Relaxed structures from a DFT study of interstitial H in amorphous In-W oxide (In:W = 5:1)

They can include metastable forms and reference structures, such as a clean host or a free molecule. Learned potentials proposed many of the starting structures, and made any amorphous part.

A periodic cell (HIn50O105W10, charge +1), relaxed in r2SCAN:
166
Lattice="13.115 0 0 0 13.115 0 0 0 13.115" pbc="T T T"
O 1.913 5.586 0.061
In 6.924 11.22 0.151
In 1.638 11.886 0.162
O 10.674 5.659 0.438
O 5.77 9.356 0.411
O 11.083 10.516 0.363
O 4.712 4.394 0.511
W 9.601 9.268 0.467
In 12.381 1.595 0.63
O 6.26 2.177 0.588
In 4.581 0.987 0.66
O 12.891 7.468 0.829
O 6.079 6.641 0.978
In 2.765 3.902 1.243
W 6.296 4.842 1.186
O 5.85 12.518 1.24
O 10.711 13.039 1.268
O 8.42 10.288 1.449
O 0.689 10.384 1.364
O 3.135 12.653 1.489
O 0.361 13.113 1.456
In 9.755 4.038 1.58
O 8.457 2.348 1.783
In 1.711 6.9 1.79
O 10.277 8.303 1.763
O 3.317 8.641 1.781
O 1.056 2.732 1.999
O 0.006 5.418 2.111
O 11.338 2.53 2.226
O 8 5.157 2.218
In 12.002 11.596 2.186
O 3.763 2.188 2.259
In 11.452 6.694 2.423
In 5.416 8.55 2.436
In 1.988 0.949 2.572
O 2.932 5.457 2.626
In 9.835 1.047 2.834
In 4.827 11.822 2.86
O 5.745 4.277 3.012
In 1.759 9.829 3.112
In 12.759 3.752 3.226
O 6.282 10.317 3.212
O 10.726 4.837 3.406
O 10.428 10.604 3.358
O 1.154 7.92 3.504
In 8.363 10.895 3.511
O 8.249 12.95 3.56
O 5.529 7.1 3.867
O 3.32 10.836 3.911
O 11.757 13.058 3.934
In 4.917 2.393 4.043
O 0.062 10.829 3.963
In 7.236 5.724 4.074
O 4.516 0.308 4.165
In 4.053 5.521 4.316
O 1.408 0.149 4.392
O 8.807 7.275 4.37
O 11.623 7.529 4.398
O 9.528 2.031 4.659
In 11.568 9.643 4.744
O 3.475 3.571 4.976
O 0.163 4.575 5.071
In 0.395 6.783 5.093
In 10.156 3.93 5.241
W 12.928 12.63 5.222
In 7.999 0.804 5.383
In 3.213 12.32 5.437
O 8.291 4.733 5.548
O 6.365 2.251 5.644
O 8.191 10.931 5.617
O 2.401 6.171 5.661
O 5.715 5.457 5.796
O 6.306 9.143 5.849
W 9.616 7.314 5.973
In 1.942 4.13 6.249
O 12.015 11.252 6.218
O 12.65 0.911 6.27
O 10.409 8.867 6.351
O 1.372 11.789 6.429
O 6.472 12.739 6.377
W 6.613 10.798 6.484
O 4.598 10.992 6.477
O 10.634 5.941 6.57
In 5.58 7.367 6.552
O 0.68 8.376 6.574
H 4.21 10.092 6.644
In 6.884 4.016 6.923
O 3.355 0.656 6.972
O 9.305 0.213 7.121
O 10.59 3.272 7.144
O 8.219 7.342 7.079
O 3.95 8.458 7.301
In 5.334 1.154 7.383
In 0.246 10.171 7.486
In 2.291 7.237 7.552
O 1.127 3.076 7.787
In 12.231 2.27 7.898
O 3.452 5.184 7.946
O 5.166 3.21 7.97
In 1.726 0.042 8.105
O 0.64 5.97 8.087
O 7.401 1.874 8.22
O 6.876 10.524 8.187
In 10.148 4.74 8.619
O 8.015 4.753 8.559
O 5.922 7.078 8.566
W 8.774 0.825 8.688
O 13.068 0.691 8.945
O 0.99 11.297 9.074
O 5.332 12.972 9.141
In 12.464 7.047 9.249
In 7.856 7.485 9.185
O 12.548 9.091 9.245
W 4.17 4.149 9.286
In 4.628 8.485 9.445
O 9.008 9.226 9.389
O 10.128 1.704 9.467
O 11.957 3.759 9.459
In 0.849 4.379 9.518
O 10.438 6.712 9.536
O 2.434 8.05 9.583
O 3.923 10.582 9.637
O 8.239 12.61 9.733
O 2.799 0.023 9.945
O 3.679 2.481 9.926
In 10.791 9.634 10.202
In 7.679 10.624 10.182
O 5.498 4.778 10.259
O 2.758 4.879 10.372
O 6.494 8.903 10.476
In 1.829 9.979 10.461
O 10.876 11.636 10.546
W 4.486 12.165 10.454
In 7.567 4.309 10.613
In 12.745 12.582 10.566
O 1.211 2.62 10.664
O 9.701 4.466 10.792
O 0.201 6.066 10.951
O 7.779 6.417 11.017
W 2.49 1.56 11.215
O 7.593 2.312 11.245
In 11.025 2.835 11.192
O 5.985 11.537 11.333
In 2.338 6.691 11.372
O 4.334 7.642 11.597
In 9.833 6.431 11.713
O 0.321 10.903 11.747
O 4.246 0.425 11.775
O 1.247 0.374 11.928
O 11.586 0.805 11.867
O 10.841 8.462 11.999
O 3.167 11.027 12.005
O 8.694 10.687 12.111
In 6.439 7.673 12.193
O 1.736 8.586 12.179
In 10.155 12.372 12.421
O 12.473 3.388 12.622
O 2.975 2.337 12.782
O 8.221 0.175 12.896
O 9.686 2.687 12.861
O 8.48 8.015 12.896
In 3.701 9.217 12.909
In 12.867 9.22 12.921
W 7.939 1.954 13.019
O 7.412 4.346 12.956
In 12.847 5.388 13.013

A periodic cell (HIn50O105W10, charge +1), relaxed in HSE06:
166
Lattice="13.115 0 0 0 13.115 0 0 0 13.115" pbc="T T T"
O 1.918 5.589 0.067
In 6.911 11.198 0.157
In 1.633 11.903 0.153
O 10.676 5.666 0.419
O 5.768 9.341 0.41
O 11.075 10.517 0.37
W 9.602 9.272 0.455
In 12.349 1.609 0.635
O 6.264 2.105 0.571
O 4.726 4.36 0.554
In 4.565 0.973 0.663
O 12.903 7.486 0.839
O 6.084 6.617 0.934
W 6.3 4.843 1.201
O 5.818 12.484 1.226
In 2.77 3.896 1.259
O 10.7 13.049 1.283
O 0.344 0.02 1.434
O 8.413 10.264 1.446
O 0.69 10.413 1.357
O 3.111 12.669 1.486
In 9.75 4.055 1.572
O 10.259 8.29 1.735
O 8.454 2.373 1.773
In 1.716 6.894 1.786
O 3.325 8.653 1.765
O 1.062 2.75 2.029
O 13.105 5.426 2.09
O 11.331 2.541 2.234
O 7.993 5.176 2.221
In 11.994 11.617 2.189
O 3.753 2.171 2.264
In 11.455 6.705 2.411
In 5.399 8.57 2.437
In 1.962 0.952 2.563
O 2.925 5.452 2.631
In 9.806 1.072 2.824
In 4.822 11.832 2.867
O 5.759 4.27 3.022
In 1.752 9.843 3.095
In 12.749 3.775 3.213
O 6.269 10.323 3.206
O 10.415 10.615 3.342
O 10.717 4.841 3.401
O 1.232 7.923 3.502
In 8.354 10.909 3.492
O 8.248 12.954 3.563
O 5.529 7.082 3.806
O 0.051 10.822 3.944
O 3.307 10.851 3.889
In 4.898 2.392 4.046
O 11.773 13.05 3.951
In 7.229 5.736 4.074
O 4.52 0.305 4.172
In 4.056 5.537 4.31
O 1.409 0.137 4.38
O 8.792 7.272 4.413
O 11.675 7.564 4.351
O 9.501 2.03 4.655
In 11.543 9.657 4.721
O 3.49 3.595 4.981
O 0.198 4.62 5.022
In 0.429 6.819 5.072
In 10.119 3.925 5.229
W 12.942 12.616 5.22
In 7.978 0.8 5.377
In 3.215 12.312 5.43
O 8.253 4.701 5.531
O 8.165 10.903 5.589
O 6.344 2.234 5.651
O 2.417 6.175 5.683
O 5.715 5.495 5.8
O 6.3 9.119 5.886
W 9.603 7.325 6.001
In 1.928 4.143 6.207
O 12.035 11.23 6.205
O 12.672 0.881 6.273
O 10.421 8.865 6.334
O 1.379 11.771 6.416
O 6.466 12.717 6.372
O 10.618 5.95 6.537
W 6.614 10.783 6.481
O 4.606 10.969 6.456
In 5.565 7.362 6.611
O 0.709 8.367 6.579
H 4.219 10.079 6.641
In 6.849 4.008 6.908
O 3.362 0.608 6.988
O 9.288 0.229 7.111
O 10.673 3.31 7.111
O 8.248 7.339 7.138
O 3.947 8.446 7.341
In 5.328 1.131 7.391
In 0.24 10.149 7.477
In 2.287 7.236 7.574
O 1.127 3.13 7.764
In 12.273 2.268 7.887
O 5.146 3.193 7.973
O 3.506 5.218 7.981
O 0.649 5.991 8.137
In 1.742 13.087 8.116
O 7.363 1.815 8.237
O 6.911 10.533 8.173
O 8.031 4.651 8.534
In 10.154 4.709 8.618
O 5.94 7.107 8.604
W 8.761 0.813 8.682
O 13.095 0.675 8.934
O 1 11.254 9.06
In 7.853 7.544 9.222
O 12.502 9.082 9.212
O 5.322 12.952 9.159
W 4.173 4.151 9.29
In 12.464 7.05 9.285
O 9.018 9.247 9.434
O 10.085 1.725 9.451
O 11.965 3.727 9.466
In 0.847 4.381 9.523
O 10.456 6.674 9.537
In 4.618 8.483 9.473
O 2.432 8.057 9.602
O 3.93 10.581 9.666
O 8.27 12.59 9.722
O 2.808 0.02 9.948
O 3.678 2.486 9.943
O 5.507 4.762 10.246
In 10.805 9.664 10.218
In 7.674 10.639 10.196
O 2.757 4.877 10.369
O 6.494 8.922 10.492
In 1.838 9.982 10.475
W 4.482 12.163 10.47
In 7.579 4.308 10.587
O 10.895 11.65 10.58
In 12.747 12.604 10.578
O 1.224 2.616 10.658
O 9.702 4.466 10.783
O 0.203 6.061 10.97
O 7.787 6.413 11.007
W 2.494 1.565 11.21
In 11.017 2.84 11.197
O 7.594 2.333 11.251
O 5.979 11.546 11.346
In 2.336 6.688 11.376
O 4.336 7.649 11.596
In 9.841 6.428 11.697
O 0.325 10.902 11.738
O 4.233 0.421 11.78
O 1.252 0.369 11.903
O 11.577 0.816 11.874
O 10.851 8.478 11.994
O 3.164 11.022 12.019
O 8.686 10.711 12.127
In 6.443 7.675 12.191
O 1.738 8.585 12.178
In 10.152 12.386 12.435
O 12.463 3.391 12.629
O 2.956 2.329 12.779
O 8.245 0.208 12.888
O 9.684 2.709 12.863
O 8.491 8.04 12.855
In 3.701 9.213 12.905
In 12.879 9.232 12.933
W 7.938 1.973 13.011
O 7.395 4.308 12.984
In 12.853 5.385 13.016

A periodic cell (HIn50O105W10, charge +1), relaxed in r2SCAN:
166
Lattice="13.115 0 0 0 13.115 0 0 0 13.115" pbc="T T T"
O 1.952 5.564 0.09
In 6.886 11.2 0.095
In 1.628 11.885 0.113
O 5.76 9.453 0.287
O 4.684 4.312 0.445
O 10.723 5.658 0.43
O 11.051 10.522 0.354
O 6.25 2.196 0.516
W 9.592 9.308 0.536
In 4.592 0.989 0.644
In 12.423 1.576 0.575
O 6.08 6.467 0.912
O 12.932 7.457 0.867
W 6.286 4.698 1.11
O 5.891 12.539 1.236
In 2.783 3.908 1.294
O 0.569 10.43 1.31
O 10.691 13.018 1.254
O 0.376 13.112 1.441
In 9.749 4.026 1.516
O 8.344 10.252 1.497
O 3.144 12.596 1.487
O 8.433 2.336 1.714
O 2.945 8.653 1.684
O 10.32 8.34 1.806
In 1.753 6.868 1.862
O 1.075 2.699 1.964
O 11.275 2.489 2.097
O 8.042 5.153 2.123
O 3.759 2.166 2.248
O 0.062 5.408 2.192
In 11.973 11.601 2.168
In 11.455 6.667 2.406
In 2.002 0.916 2.561
O 3.011 5.438 2.72
H 5.313 7.22 2.65
In 9.783 1.044 2.775
In 4.821 11.85 2.82
O 5.844 4.147 2.926
In 1.642 9.8 2.997
In 12.681 3.651 3.101
O 10.719 4.835 3.339
O 10.338 10.676 3.352
O 5.357 7.196 3.622
O 1.246 7.895 3.62
In 8.265 10.908 3.561
O 8.223 12.962 3.569
O 6.171 10.514 3.668
O 3.349 10.61 3.886
O 11.792 13.056 3.948
In 4.872 2.437 4.032
In 7.343 5.498 4.007
O 13.109 10.769 3.95
O 4.404 0.31 4.137
O 1.445 0.031 4.353
O 8.758 7.186 4.423
O 11.569 7.576 4.394
In 4.764 9.098 4.51
O 9.569 2.026 4.618
In 3.828 5.693 4.594
In 11.389 9.71 4.77
O 3.418 3.59 5.016
O 12.743 3.648 5.141
In 0.284 7.05 5.203
W 12.958 12.577 5.21
In 10.407 3.845 5.254
In 8.055 0.817 5.386
In 3.25 12.242 5.458
O 6.358 2.224 5.583
O 8.481 4.682 5.556
O 5.874 5.367 5.615
O 1.842 5.792 5.683
O 8.188 10.829 5.686
O 3.904 7.567 5.889
O 6.366 8.959 5.939
In 1.573 3.73 5.959
W 9.576 7.203 6.01
O 4.716 10.892 6.187
O 12.025 11.203 6.231
O 12.739 0.823 6.314
O 10.315 8.788 6.361
O 1.412 11.745 6.428
W 6.565 10.803 6.5
O 6.59 12.745 6.458
O 10.739 5.919 6.571
In 5.829 7.106 6.71
O 0.867 8.427 6.664
O 3.365 0.633 6.944
In 7.046 3.902 6.879
O 9.433 0.224 7.101
O 10.468 3.192 7.23
O 8.207 7.177 7.178
In 5.341 1.175 7.325
In 2.394 7.082 7.467
In 0.285 10.187 7.521
O 1.11 3.002 7.791
In 12.174 2.239 7.892
O 5.2 3.235 7.927
O 3.811 5.46 7.921
In 1.705 0.095 8.08
O 7.489 1.934 8.08
O 0.652 6.024 8.168
O 6.729 10.534 8.227
W 8.837 0.869 8.628
O 8.003 4.761 8.563
In 10.145 4.767 8.628
O 5.894 7.342 8.676
O 13.059 0.711 8.964
O 1.013 11.347 9.08
O 5.356 13.08 9.109
W 4.247 4.229 9.22
In 12.479 7.071 9.337
In 7.906 7.58 9.288
O 2.682 8.156 9.327
O 12.566 9.115 9.254
O 9.044 9.323 9.319
O 11.96 3.78 9.434
O 10.176 1.671 9.5
In 0.848 4.377 9.476
O 10.433 6.755 9.545
O 3.968 10.659 9.589
O 8.231 12.665 9.638
In 4.72 8.621 9.759
O 2.826 0.096 9.9
O 3.686 2.578 9.928
O 2.768 4.966 10.212
In 10.81 9.655 10.231
In 7.723 10.701 10.156
O 5.535 4.807 10.251
In 1.873 10.015 10.426
W 4.516 12.248 10.407
O 10.861 11.664 10.529
In 7.604 4.334 10.622
O 6.621 8.957 10.62
In 12.751 12.587 10.566
O 1.213 2.682 10.685
O 9.735 4.496 10.792
O 0.243 6.058 10.989
O 7.785 6.445 11.048
W 2.51 1.618 11.189
O 7.6 2.298 11.155
In 11.062 2.858 11.179
O 6.024 11.634 11.257
In 2.385 6.662 11.392
In 9.852 6.455 11.742
O 4.335 7.64 11.671
O 0.313 10.907 11.726
O 4.254 0.452 11.761
O 1.272 0.397 11.892
O 11.601 0.808 11.859
O 10.9 8.461 11.997
O 1.704 8.569 11.987
O 3.17 11.009 11.983
O 8.705 10.691 12.123
In 6.491 7.731 12.366
In 10.147 12.384 12.405
O 12.487 3.404 12.629
O 8.208 0.176 12.827
O 2.974 2.334 12.784
O 9.685 2.661 12.796
W 7.938 1.957 12.937
O 7.469 4.269 12.886
O 8.571 7.99 12.923
In 12.883 9.174 12.871
In 12.894 5.395 13.035
In 3.723 9.231 13.019

A periodic cell (HIn50O105W10, charge +1), relaxed in HSE06:
166
Lattice="13.115 0 0 0 13.115 0 0 0 13.115" pbc="T T T"
O 1.953 5.559 0.102
In 6.878 11.187 0.095
In 1.625 11.894 0.107
O 5.758 9.447 0.257
O 10.726 5.666 0.414
O 11.031 10.521 0.358
O 6.252 2.115 0.48
O 4.71 4.3 0.517
W 9.588 9.311 0.531
In 12.41 1.58 0.571
In 4.576 0.969 0.652
O 6.089 6.493 0.913
O 12.938 7.468 0.871
W 6.302 4.744 1.138
O 5.863 12.503 1.229
In 2.787 3.902 1.308
O 0.551 10.455 1.295
O 10.687 13.019 1.259
O 0.369 0.013 1.425
In 9.765 4.023 1.494
O 8.336 10.233 1.494
O 3.128 12.606 1.49
O 2.888 8.671 1.607
O 8.43 2.349 1.701
O 10.296 8.323 1.781
In 1.754 6.87 1.856
O 1.086 2.705 1.973
O 11.276 2.491 2.091
O 8.057 5.149 2.124
O 0.045 5.418 2.181
In 11.971 11.616 2.167
O 3.755 2.156 2.257
In 11.446 6.665 2.396
In 1.985 0.916 2.556
O 2.975 5.426 2.727
H 5.126 7.31 2.659
In 9.766 1.055 2.755
In 4.828 11.872 2.846
O 5.878 4.153 2.948
In 1.645 9.818 2.958
In 12.683 3.658 3.074
O 10.712 4.827 3.333
O 10.327 10.682 3.333
In 8.26 10.93 3.546
O 5.125 7.298 3.625
O 1.347 7.918 3.621
O 8.222 12.975 3.566
O 6.17 10.553 3.709
O 3.336 10.632 3.865
O 13.112 10.768 3.927
In 4.841 2.458 4.048
In 7.434 5.338 4.044
O 11.81 13.042 3.958
O 4.397 0.324 4.149
O 11.626 7.615 4.345
O 1.443 0.039 4.352
O 8.763 7.095 4.464
O 9.582 2.005 4.605
In 3.802 5.738 4.59
In 4.717 9.152 4.569
In 11.384 9.728 4.74
O 3.414 3.635 5.025
O 12.762 3.617 5.098
In 0.327 7.124 5.172
W 12.969 12.571 5.211
In 10.448 3.798 5.252
In 8.04 0.839 5.368
In 3.248 12.251 5.455
O 6.337 2.221 5.589
O 8.497 4.536 5.593
O 5.923 5.393 5.597
O 1.82 5.817 5.683
O 8.188 10.832 5.67
O 6.365 8.974 5.929
In 1.559 3.767 5.952
W 9.579 7.214 6.034
O 3.904 7.563 5.961
O 4.715 10.888 6.167
O 12.046 11.183 6.213
O 12.735 0.795 6.319
O 10.31 8.804 6.314
O 1.418 11.739 6.419
O 6.579 12.748 6.433
W 6.577 10.818 6.471
O 10.734 5.946 6.56
In 5.854 7.124 6.679
O 0.879 8.427 6.68
In 7.022 3.886 6.916
O 3.374 0.601 6.966
O 9.412 0.244 7.089
O 10.567 3.224 7.233
O 8.227 7.175 7.206
In 5.337 1.161 7.333
In 2.396 7.077 7.484
In 0.278 10.175 7.514
O 1.099 3.054 7.781
In 12.223 2.23 7.917
O 5.191 3.216 7.94
O 3.776 5.413 7.947
In 1.73 0.028 8.097
O 7.474 1.907 8.094
O 0.676 6.038 8.22
O 6.767 10.555 8.185
W 8.828 0.856 8.624
O 8.029 4.715 8.571
In 10.165 4.745 8.649
O 5.891 7.347 8.646
O 13.095 0.683 8.962
O 1.027 11.307 9.068
O 5.349 13.067 9.121
W 4.242 4.214 9.235
O 12.519 9.111 9.221
In 7.875 7.593 9.294
O 2.691 8.174 9.312
In 12.501 7.08 9.369
O 9.035 9.307 9.362
O 10.15 1.673 9.487
O 11.975 3.751 9.473
In 0.852 4.38 9.495
O 10.477 6.719 9.556
O 3.989 10.657 9.611
O 8.252 12.638 9.618
In 4.708 8.596 9.745
O 2.836 0.087 9.91
O 3.694 2.567 9.942
O 5.544 4.798 10.229
O 2.78 4.952 10.244
In 10.807 9.665 10.235
In 7.71 10.696 10.156
In 1.885 10.015 10.429
W 4.519 12.243 10.415
In 7.613 4.34 10.624
O 6.597 8.956 10.599
O 10.878 11.66 10.556
In 12.752 12.593 10.579
O 1.238 2.672 10.683
O 9.734 4.501 10.799
O 0.251 6.05 11.01
O 7.792 6.45 11.04
W 2.519 1.611 11.194
O 7.612 2.318 11.164
In 11.051 2.862 11.195
O 6.025 11.641 11.263
In 2.385 6.646 11.413
In 9.867 6.465 11.723
O 4.328 7.639 11.663
O 0.322 10.909 11.72
O 4.245 0.437 11.769
O 1.282 0.393 11.883
O 11.595 0.812 11.862
O 1.683 8.557 11.945
O 10.912 8.475 11.992
O 3.162 11.002 11.987
O 8.688 10.706 12.128
In 6.498 7.742 12.353
In 10.146 12.386 12.412
O 12.48 3.406 12.64
O 8.236 0.199 12.818
O 2.978 2.328 12.779
O 9.677 2.691 12.8
W 7.933 1.963 12.933
O 7.425 4.264 12.904
O 8.578 8.015 12.881
In 12.896 9.176 12.869
In 12.898 5.393 13.042
In 3.73 9.232 12.99

A periodic cell (HIn50O105W10, charge +1), relaxed in r2SCAN:
166
Lattice="13.115 0 0 0 13.115 0 0 0 13.115" pbc="T T T"
O 1.924 5.588 0.057
In 6.898 11.185 0.155
In 1.638 11.891 0.18
O 11.079 10.509 0.342
O 10.68 5.665 0.432
O 5.75 9.33 0.406
W 9.589 9.267 0.448
O 4.722 4.407 0.514
In 12.408 1.578 0.608
In 4.594 0.996 0.7
O 6.273 2.202 0.684
O 12.891 7.469 0.805
O 6.073 6.646 1.023
In 2.781 3.911 1.25
W 6.3 4.837 1.212
O 10.722 13.025 1.223
O 5.848 12.503 1.253
O 8.423 10.304 1.432
O 0.668 10.374 1.351
O 3.132 12.671 1.498
O 0.353 13.102 1.489
In 9.757 4.064 1.572
O 8.48 2.382 1.837
In 1.723 6.893 1.787
O 10.274 8.314 1.752
O 3.295 8.607 1.78
O 1.061 2.731 1.971
O 0.019 5.423 2.099
O 11.344 2.514 2.218
O 8.002 5.17 2.24
In 11.983 11.584 2.168
O 3.76 2.192 2.288
In 11.479 6.723 2.399
In 5.404 8.482 2.42
In 1.981 0.954 2.578
O 2.943 5.454 2.644
In 9.852 1.038 2.762
In 4.813 11.785 2.867
O 5.743 4.275 3.028
In 1.719 9.805 3.103
In 12.774 3.745 3.191
O 6.255 10.263 3.152
O 10.749 4.851 3.378
O 10.379 10.628 3.357
O 1.089 7.904 3.487
In 8.304 10.903 3.496
O 8.272 13.008 3.484
O 5.507 7.111 3.949
O 0.035 10.845 3.949
O 3.235 10.881 3.865
O 11.725 13.051 3.924
In 4.939 2.371 4.064
In 7.244 5.672 4.115
O 4.572 0.284 4.183
In 4.058 5.492 4.349
O 1.373 0.213 4.417
O 8.792 7.235 4.389
O 11.588 7.548 4.397
In 11.541 9.669 4.724
O 9.743 1.948 4.784
O 3.474 3.544 4.991
O 0.075 4.541 5.081
In 0.359 6.778 5.103
W 12.901 12.641 5.225
In 10.321 4.096 5.287
In 7.917 0.55 5.407
H 10.372 1.477 5.356
In 3.178 12.333 5.412
O 8.342 4.574 5.488
O 7.967 11.267 5.517
O 6.41 2.163 5.62
O 2.351 6.13 5.638
O 5.781 5.415 5.81
O 6.623 9.107 5.931
W 9.647 7.341 5.958
O 4.784 11.147 6.149
In 1.916 4.103 6.244
O 12.002 11.256 6.214
O 12.527 0.92 6.253
O 10.354 8.941 6.323
O 1.337 11.81 6.411
O 10.711 5.973 6.533
In 5.619 7.394 6.478
O 0.663 8.356 6.574
W 6.466 10.8 6.554
In 6.959 3.942 6.924
O 6.719 12.833 6.908
O 9.462 0.318 7.029
O 3.359 0.612 6.997
O 10.625 3.291 7.147
O 8.314 7.248 7.11
O 3.962 8.37 7.26
In 5.327 1.142 7.442
In 2.302 7.207 7.537
In 0.236 10.156 7.472
O 1.103 3.055 7.786
In 12.229 2.249 7.943
O 3.412 5.087 7.902
O 5.206 3.18 7.973
In 1.745 0.002 8.136
O 0.636 5.962 8.082
O 7.544 2.016 8.253
O 6.509 10.476 8.308
O 5.939 7.086 8.514
W 8.815 0.818 8.604
In 10.156 4.743 8.646
O 8.035 4.796 8.557
O 13.077 0.66 8.945
O 0.991 11.268 9.053
In 7.837 7.469 9.187
O 12.503 9.098 9.225
W 4.164 4.113 9.269
In 12.483 7.058 9.256
In 4.659 8.537 9.35
O 8.955 9.247 9.312
O 5.259 13.052 9.258
O 10.157 1.641 9.463
O 11.955 3.752 9.48
In 0.855 4.379 9.511
O 10.456 6.707 9.554
O 2.446 8.051 9.562
O 8.248 12.584 9.62
O 3.878 10.602 9.659
O 3.664 2.459 9.919
O 2.728 0.006 10.022
In 7.614 10.631 10.13
O 5.493 4.77 10.229
In 10.73 9.623 10.165
O 2.77 4.879 10.351
O 6.482 8.876 10.497
In 1.841 9.971 10.451
O 10.878 11.618 10.54
W 4.451 12.161 10.525
In 7.554 4.301 10.593
In 12.739 12.571 10.573
O 1.202 2.634 10.676
O 9.688 4.443 10.799
O 0.218 6.06 10.944
O 7.775 6.4 11.025
W 2.467 1.568 11.249
In 11.014 2.819 11.198
O 7.527 2.328 11.295
In 2.362 6.691 11.354
O 5.967 11.527 11.358
O 4.321 7.624 11.608
In 9.823 6.421 11.716
O 0.345 10.924 11.742
O 4.206 0.428 11.832
O 11.57 0.801 11.855
O 1.206 0.431 12.012
O 10.814 8.464 11.976
O 3.17 11.028 12.046
O 8.668 10.686 12.08
In 6.414 7.648 12.194
O 1.721 8.585 12.156
In 10.124 12.362 12.39
O 12.454 3.388 12.63
O 2.988 2.373 12.789
O 8.211 0.196 12.917
O 9.669 2.683 12.873
O 8.462 8.01 12.902
In 3.688 9.194 12.907
In 12.857 9.225 12.891
W 7.928 1.972 13.045
O 7.425 4.356 12.984
In 12.862 5.387 12.997

A periodic cell (HIn50O105W10, charge +1), relaxed in HSE06:
166
Lattice="13.115 0 0 0 13.115 0 0 0 13.115" pbc="T T T"
O 1.928 5.591 0.062
In 6.885 11.159 0.16
In 1.632 11.905 0.17
O 10.681 5.672 0.416
O 5.746 9.315 0.4
W 9.591 9.274 0.439
O 11.071 10.514 0.351
In 12.378 1.6 0.624
O 4.736 4.376 0.551
In 4.584 0.977 0.699
O 6.277 2.132 0.66
O 12.901 7.487 0.815
O 6.076 6.631 0.978
W 6.302 4.845 1.226
O 5.823 12.471 1.239
O 10.71 13.037 1.244
In 2.786 3.901 1.262
O 0.669 10.403 1.345
O 8.417 10.282 1.429
O 0.339 0.011 1.465
O 3.111 12.684 1.491
In 9.748 4.086 1.573
O 10.258 8.304 1.724
O 8.476 2.408 1.829
In 1.732 6.889 1.781
O 3.303 8.61 1.758
O 1.067 2.746 2.005
O 0.003 5.433 2.083
O 11.34 2.528 2.233
O 7.996 5.2 2.244
In 11.977 11.607 2.173
O 3.754 2.175 2.288
In 11.483 6.736 2.391
In 5.39 8.498 2.415
In 1.962 0.954 2.57
O 2.933 5.447 2.644
In 9.824 1.065 2.755
In 4.808 11.793 2.87
O 5.759 4.269 3.028
In 1.712 9.82 3.087
O 6.244 10.27 3.136
In 12.77 3.771 3.188
O 10.366 10.638 3.344
O 10.745 4.857 3.382
O 1.161 7.91 3.482
In 8.296 10.917 3.481
O 8.278 13.013 3.506
O 3.227 10.889 3.841
O 5.508 7.084 3.878
O 0.021 10.838 3.929
O 11.743 13.048 3.945
In 4.919 2.369 4.064
In 7.233 5.698 4.112
O 4.567 0.28 4.184
In 4.058 5.515 4.337
O 1.378 0.19 4.402
O 8.78 7.243 4.438
O 11.634 7.579 4.357
In 11.517 9.682 4.704
O 9.73 1.957 4.776
O 3.492 3.572 4.99
O 0.143 4.59 5.036
In 0.396 6.808 5.078
W 12.92 12.626 5.223
H 10.355 1.48 5.34
In 10.266 4.097 5.276
In 7.884 0.556 5.406
In 3.191 12.312 5.412
O 8.299 4.562 5.47
O 7.935 11.213 5.498
O 6.392 2.166 5.615
O 2.379 6.15 5.659
O 5.775 5.452 5.813
W 9.642 7.35 5.989
O 6.585 9.064 5.951
In 1.926 4.128 6.222
O 4.764 11.089 6.151
O 12.021 11.235 6.201
O 12.565 0.887 6.263
O 10.38 8.933 6.318
O 1.347 11.789 6.397
O 10.699 5.974 6.487
W 6.45 10.768 6.537
In 5.609 7.372 6.559
O 0.689 8.351 6.574
O 6.65 12.807 6.827
In 6.921 3.932 6.904
O 9.421 0.327 7.016
O 3.358 0.569 7.009
O 10.696 3.32 7.121
O 8.353 7.254 7.175
O 3.966 8.337 7.333
In 5.315 1.121 7.454
In 0.228 10.135 7.463
In 2.286 7.215 7.558
O 1.104 3.111 7.767
In 12.274 2.251 7.93
O 3.439 5.085 7.92
O 5.189 3.158 7.973
O 0.64 5.987 8.133
In 1.755 13.051 8.141
O 7.499 1.944 8.26
O 6.56 10.485 8.283
O 8.055 4.686 8.527
W 8.81 0.812 8.603
O 5.965 7.094 8.571
In 10.165 4.708 8.652
O 13.103 0.648 8.941
O 1.003 11.225 9.037
In 7.841 7.54 9.226
O 12.458 9.09 9.193
W 4.162 4.105 9.271
In 12.481 7.064 9.297
O 5.26 13.02 9.266
In 4.643 8.508 9.404
O 8.973 9.276 9.365
O 10.128 1.661 9.451
O 11.964 3.721 9.488
In 0.853 4.382 9.516
O 10.473 6.666 9.557
O 2.426 8.054 9.587
O 8.272 12.569 9.603
O 3.893 10.59 9.69
O 3.668 2.458 9.934
O 2.745 0.001 10.016
In 7.608 10.651 10.141
O 5.498 4.75 10.209
In 10.749 9.665 10.189
O 2.774 4.88 10.347
O 6.485 8.896 10.513
In 1.846 9.974 10.464
W 4.448 12.156 10.533
In 7.564 4.306 10.559
O 10.893 11.644 10.575
In 12.739 12.601 10.591
O 1.223 2.631 10.668
O 9.689 4.442 10.793
O 0.217 6.055 10.965
O 7.784 6.399 11.015
W 2.473 1.566 11.244
In 11.011 2.829 11.21
O 7.538 2.357 11.294
In 2.354 6.688 11.359
O 5.961 11.537 11.371
O 4.323 7.634 11.592
In 9.832 6.419 11.703
O 0.344 10.921 11.731
O 4.196 0.423 11.832
O 11.564 0.817 11.872
O 1.214 0.417 11.977
O 10.826 8.484 11.972
O 8.661 10.714 12.097
O 3.165 11.023 12.056
In 6.421 7.652 12.192
O 1.723 8.586 12.161
In 10.122 12.381 12.41
O 12.454 3.393 12.637
O 2.967 2.36 12.786
O 8.241 0.241 12.902
O 9.672 2.715 12.883
O 8.476 8.036 12.861
In 3.687 9.192 12.899
In 12.868 9.238 12.907
W 7.928 2.001 13.033
O 7.411 4.32 13.018
In 12.867 5.386 13.006
